DFT results

At the MACE-MPA-0 (machine-learned potential) level, MnRe5Cd2Ge4 in Cmmm (remark: not the ground state; doubtful: the cell and its end members may not have kept one structure) shows an energy of mixing from Mn3CdGe2 and Re3CdGe2 in the P6/mmm structure of -13.47 meV/atom.